First-principles data

Compound	Space group	Theory	Calculated bandgap [eV]	experiment
alpha-LiGaO2	R-3m	HSE06 hybrid DFT	5.92	LiGaO2 (orthorhombic, Pna21): band gap 5.6 eV
MgAlSiN3	Cc	HSE06 hybrid DFT	5.17	-
In5P3S3	Cm	G0W0 with spin-orbit coupling	1.95	-
UNa2GeO6	P21/m	HSE06 hybrid DFT	4.08	-